r²SCAN-D4//ωB97X-D3(BJ) run on Zn + F dissociation channel of the isolated ZnF molecule (remark: not checked against measurements) finished: bond cleavage energy at 0 K = 3.12 eV
B2GP-PLYP-D3(BJ)//ωB97X-D3(BJ) run on gas-phase dissociation Hf(NMe2)(OMe) → Hf(OMe) + NMe2 (remark: not checked against measurements) finished: bond cleavage energy at 0 K = 3.99 eV
PBE0-D3(BJ)//ωB97X-D3(BJ) run on gas-phase dissociation SiPh(OMe) → SiPh + OCH3 (remark: not checked against measurements) finished: bond cleavage energy at 0 K = 4.42 eV
r²SCAN-D4//ωB97X-D3(BJ) run on Ag + O dissociation channel of the isolated AgO molecule (remark: not checked against measurements) finished: bond cleavage energy at 0 K = 2.18 eV
B2GP-PLYP-D3(BJ)//ωB97X-D3(BJ) run on gas-phase dissociation TiCpCl2 → TiCpCl + Cl (remark: not checked against measurements) finished: bond cleavage energy at 0 K = 4.49 eV
B2GP-PLYP-D3(BJ)//ωB97X-D3(BJ) run on the gas-phase dissociation RuH2(PF3)3 → RuH(PF3)3 + H (remark: not checked against measurements) finished: bond cleavage energy at 0 K = 3.06 eV
r²SCAN-D4//ωB97X-D3(BJ) run on the gas-phase dissociation SnH2 → SnH + H (remark: not checked against measurements) finished: bond cleavage energy at 0 K = 2.52 eV
ωB97M-V//ωB97X-D3(BJ) run on the gas-phase dissociation SnOBr2 → SnOBr + Br (remark: not checked against measurements) finished: bond cleavage energy at 0 K = 2.17 eV
B2GP-PLYP-D3(BJ)//ωB97X-D3(BJ) run on gas-phase dissociation MoCp → Mo + Cp (remark: not checked against measurements) finished: bond cleavage energy at 0 K = 2.48 eV
B2GP-PLYP-D3(BJ)//ωB97X-D3(BJ) run on gas-phase dissociation GeH2Et2 → GeH2Et + C2H5 (remark: not checked against measurements) finished: bond cleavage energy at 0 K = 3.17 eV
PBE0-D3(BJ)//ωB97X-D3(BJ) run on the gas-phase dissociation Ir(iPr-amd)(CO) → Ir(CO) + iPr-amd, iPr-amd: N,N'-diisopropylacetamidinato (remark: not checked against measurements) finished: bond cleavage energy at 0 K = 3.65 eV
CCSD(T)//ωB97X-D3(BJ) run on gas-phase dissociation Mo(OMe) → Mo + OCH3 (remark: not checked against measurements) finished: bond cleavage energy at 0 K = 3.06 eV